Computed values

| Crystal | Space group | Case | Method | Remark | Result |
|---|---|---|---|---|---|
| monoclinic HfO2 | P21/c | C on O's site, on the O site with 4 Hf neighbours at a mean 2.20 Å, net spin 1 μB at charge -1 and 0 μB at charge -2 | HISS | one charge is never the lowest (negative U); such values missed their lab check | photon energy of vertical emission on electron capture at charge -1, if radiative 1.85 eV; vertical photoionization energy for electron emission from charge state -2 3.93 eV |
| GaP | - | Ru_{Ga}, net magnetization 2 μB (q = -1), 3 μB (q = -2) | DD-r2SCAN | the spin is unsure; such values missed their lab check | photon energy of vertical emission on electron capture at charge -1, if radiative 0.33 eV; vertical photoionization energy for electron emission from charge state -2 0.67 eV; classical (Franck-Condon) emission energy for radiative hole capture at charge -2 1.69 eV; vertical absorption energy for exciting a valence band electron to the defect at charge -1 2.03 eV |
| monoclinic ZrO2 | - | Hg_{Zr}, net spin moment: 1 μB for charge +1, 0 μB for charge 0, metastable defect configuration for charge +1 | HISS | the host also self-traps holes; such values missed their lab check | classical (Franck-Condon) emission energy for radiative hole capture at charge 0 0.34 eV; vertical absorption energy for exciting a valence band electron to the defect at charge +1 2.46 eV |
| 4H-SiC | - | Hg_{Si}, Si(h) site, total magnetization 3 μ_B (q = +1) and 2 μ_B (q = 0) | HSE | such energies were too low in their lab check | photon energy of vertical emission on electron capture at charge +1, if radiative 2.33 eV; vertical photoionization energy for electron emission from charge state 0 2.87 eV; classical (Franck-Condon) emission energy for radiative hole capture at charge 0 0.27 eV; vertical absorption energy for exciting a valence band electron to the defect at charge +1 0.81 eV |
| bixbyite In2O3 | Ia-3 | vacancy of O next to a vacancy of O, net spin 1 μB at charge +3 and 0 μB at charge +2, in a metastable form at charge +3 | HSE | one charge is never the lowest (negative U); the pair isn't bound at some charges; the host also self-traps holes; such energies were too low in their lab check | classical (Franck-Condon) emission energy for radiative hole capture at charge +2 0.55 eV; vertical absorption energy for exciting a valence band electron to the defect at charge +3 1.88 eV |
| Si | - | Ni_{i}-B_{Si} pair, net magnetization 1 μB (q = 0), 0 μB (q = -1) | HSE | such energies were too low in their lab check | photon energy of vertical emission on electron capture at charge 0, if radiative 0.46 eV; vertical photoionization energy for electron emission from charge state -1 0.75 eV; classical (Franck-Condon) emission energy for radiative hole capture at charge -1 0.39 eV; vertical absorption energy for exciting a valence band electron to the defect at charge 0 0.68 eV |
| sapphire (Al2O3) | - | Hf_{Al}, net magnetization 0 μB (q = +1), 1 μB (q = 0) | HISS | such values missed their lab check | photon energy of vertical emission on electron capture at charge +1, if radiative 0.85 eV; vertical photoionization energy for electron emission from charge state 0 3.16 eV; classical (Franck-Condon) emission energy for radiative hole capture at charge 0 6.28 eV; vertical absorption energy for exciting a valence band electron to the defect at charge +1 8.60 eV |
| GaN | - | V_{N}-Sc_{Ga} pair, net spin moment: 0 μB for charge +3, 1 μB for charge +2, metastable defect configuration for charge +2 | r²SCAN | the pair isn't bound at some charges; one charge would lose its carrier to a band; such energies were too low in their lab check | photon energy of vertical emission on electron capture at charge +3, if radiative 1.51 eV; vertical absorption energy for exciting a valence band electron to the defect at charge +3 0.86 eV |
| HfSiO4 | I41/amd | V_{Si}, net spin moment: 1 μB for charge -3, 0 μB for charge -4, metastable defect configuration for charge -4 | HSE | one charge is never the lowest (negative U); such energies were too low in their lab check | photon energy of vertical emission on electron capture at charge -3, if radiative 2.49 eV; vertical photoionization energy for electron emission from charge state -4 5.65 eV; classical (Franck-Condon) emission energy for radiative hole capture at charge -4 1.59 eV; vertical absorption energy for exciting a valence band electron to the defect at charge -3 4.75 eV |
| zinc blende Si0.5Ge0.5 | F-43m | B_{i}, ordered-alloy cell, spin magnetization 0 μB with defect charge +1 and 1 μB with defect charge 0, defect charge +1 taken in a metastable atomic arrangement | HISS | one charge is never the lowest (negative U); such values missed their lab check | photon energy of vertical emission on electron capture at charge +1, if radiative 0.49 eV; vertical photoionization energy for electron emission from charge state 0 0.82 eV; classical (Franck-Condon) emission energy for radiative hole capture at charge 0 0.54 eV; vertical absorption energy for exciting a valence band electron to the defect at charge +1 0.86 eV |
| β-Si3N4 | P63/m | Rh on Si's site, net spin 0 μB at charge +1 and 1 μB at charge 0 | HSE | such energies were too low in their lab check | photon energy of vertical emission on electron capture at charge +1, if radiative 3.94 eV; vertical photoionization energy for electron emission from charge state 0 5.34 eV; classical (Franck-Condon) emission energy for radiative hole capture at charge 0 0.43 eV; vertical absorption energy for exciting a valence band electron to the defect at charge +1 1.83 eV |
| β-Ga2O3 | - | Li_{Ga}, Ga site with O coordination number 6 and average bond distance 2.00 Å, supercell moment 1 μB for charge -1, 0 μB for charge -2, metastable atomic arrangement for charge -1 | r²SCAN | such energies were too low in their lab check | photon energy of vertical emission on electron capture at charge -1, if radiative 1.64 eV; vertical photoionization energy for electron emission from charge state -2 2.73 eV |
| AlN | - | Ni_{Al}, net magnetization 2 μB (q = +1), 3 μB (q = 0) | HISS | such values missed their lab check | photon energy of vertical emission on electron capture at charge +1, if radiative 5.57 eV; vertical absorption energy for exciting a valence band electron to the defect at charge +1 1.05 eV |
| low quartz (SiO2) | - | Se_{O}, net spin moment: 2 μB for charge +2, 1 μB for charge +1, metastable defect configuration for charge +2 | r²SCAN | such energies were too low in their lab check | photon energy of vertical emission on electron capture at charge +2, if radiative 4.73 eV; vertical absorption energy for exciting a valence band electron to the defect at charge +2 1.87 eV |
| Ge | - | Mn_{Ge}, net magnetization 4 μB (q = -1), 5 μB (q = -2) | HSE | such energies were too low in their lab check | photon energy of vertical emission on electron capture at charge -1, if radiative 0.35 eV; vertical photoionization energy for electron emission from charge state -2 0.46 eV; classical (Franck-Condon) emission energy for radiative hole capture at charge -2 0.33 eV; vertical absorption energy for exciting a valence band electron to the defect at charge -1 0.44 eV |